Compound  System  Functional  Mean length of its In-As bonds to the surface before the kick [angstrom]  Initial Bader charge of the In recoil atom [e]  Mean partial charge from Bader analysis on the arsenic attached to it before momentum transfer [e]
clean InAs(110)  recoil ejection of In from the surface, In recoil perpendicular to and away from the surface, site 0.72 Å below the outermost atom, 3 In–As surface bonds, cell area 1.57 nm², 0 K  r2SCAN  2.61  0.71  -0.71